With PBE, we obtain for BaPtTe [P63/mmc] a mass density of 8.59 g/cm³, a decomposition energy ΔEd (compound minus competing phases) of 79 meV atom⁻¹, a cohesive energy of 4.41 eV per atom and a density of states at the Fermi level of 0.11 per eV per atom. With r2SCAN, we obtain for monoclinic K₂Be₅P₄ [Cm] a mass density of 1.84 g/cm³, a decomposition energy ΔEd (compound minus competing phases) of 102 meV atom⁻¹ and a cohesive energy of 3.52 eV per atom. With PBE, we obtain for YNi3Al2 [P6/mmm] a mass density of 5.85 g/cm³, a decomposition energy ΔEd (compound minus competing phases) of -10 meV atom⁻¹, a cohesive energy of 4.84 eV per atom and a density of states at the Fermi level of 0.55 per eV per atom. With r2SCAN+rVV10, we obtain for orthorhombic K₂AgAsSe₄ [Fddd] a mass density of 4.12 g/cm³ and a cohesive energy of 3.03 eV per atom. With r2SCAN, we obtain for cubic BiAu₃F₆ [Im3̄m] a mass density of 5.01 g/cm³ and a cohesive energy of 3.00 eV per atom. With r2SCAN+U+rVV10, we obtain for tetragonal K₂NiCl₅ [P4/mmm] a mass density of 2.47 g/cm³ and a decomposition energy ΔEd (compound minus competing phases) of 78 meV atom⁻¹. With r2SCAN+rVV10, we obtain for rhombohedral Cu₃S₈ [R3̄] a mass density of 3.96 g/cm³, a cohesive energy of 3.46 eV per atom and a density of states at the Fermi level of 0.66 per eV per atom. With r2SCAN, we obtain for orthorhombic Pd₃Ge [Cmcm] a mass density of 10.65 g/cm³, a decomposition energy ΔEd (compound minus competing phases) of 22 meV atom⁻¹, a cohesive energy of 4.46 eV per atom and a density of states at the Fermi level of 0.36 per eV per atom. Measurements on HoN (Fm-3m) find a density of 10.19 g/cm³ (X-ray density). Calculations on HoN [Fm-3m] with r2SCAN yield a mass density of 10.38 g/cm³ and a decomposition energy ΔEd (compound minus competing phases) of -1429 meV atom⁻¹. Calculations on orthorhombic KPtCu [Cmcm] with r2SCAN yield a mass density of 6.72 g/cm³ and a cohesive energy of 3.06 eV per atom. Calculations on Fe(BF4)F [P4/n] with r2SCAN+U yield a mass density of 3.32 g/cm³ and a decomposition energy ΔEd (compound minus competing phases) of -46 meV atom⁻¹. In the lab, MgGeO3 (ilmenite, R-3) shows a density of 4.97 g/cm³. Calculations on lithium niobate-type MgGeO₃ with r2SCAN yield a mass density of 5.09 g/cm³, a decomposition energy ΔEd (compound minus competing phases) of 79 meV atom⁻¹ and a cohesive energy of 5.09 eV per atom. Calculations on Cs2KGdI6 [P21/c] with PBE yield a mass density of 3.91 g/cm³, a decomposition energy ΔEd (compound minus competing phases) of -5 meV atom⁻¹ and a cohesive energy of 2.92 eV per atom. With r2SCAN, we obtain for AlCrO3 [R3c] a mass density of 4.63 g/cm³, a decomposition energy ΔEd (compound minus competing phases) of 24 meV atom⁻¹ and a cohesive energy of 5.97 eV per atom. Calculations on trigonal KAlTiO₄ [P31c] with r2SCAN yield a mass density of 2.58 g/cm³ and a cohesive energy of 5.98 eV per atom. With optB86b-vdW, we obtain for trigonal Pb₂CdBr₆ [P3̄] a mass density of 5.81 g/cm³ and a decomposition energy ΔEd (compound minus competing phases) of 24 meV atom⁻¹.